DFT results

Formula & Case & Method & Remark & Result \\
\hline
B migration toward the interior of molybdenum at its stepped (321) surface & 1.8 B nm⁻², initial state: lowest-energy site ≤ 2.15 Å deep, final state: lowest-energy site 2.15–4.3 Å deep & r2SCAN+rVV10 on rescaled rev-vdW-DF2 geometries & not checked against measurements & overall barrier height excluding zero-point energy 2.04 eV \\
a-Al2O3 functionalized with OH at 7.2 groups/nm² & N atom (bonded to H, and to O and 2 Al of the surface) of intact adsorbed NH, surface coverage 0.90 nm⁻² & r2SCAN on r2SCAN+rVV10 geometries & one small patch, and a learned potential made the glass; the surface is metastable, as it has a lower form; at best metastable, as a reacted form is lower; a bond of the surface opens & initial-state Bader charge of N (no core hole) -1.04 e; Bader charge on core-ionised N, counting the hole's positive charge -0.93 e; adsorbate Bader electron gain in the core-hole state (overstates charge transfer) 0.61 \\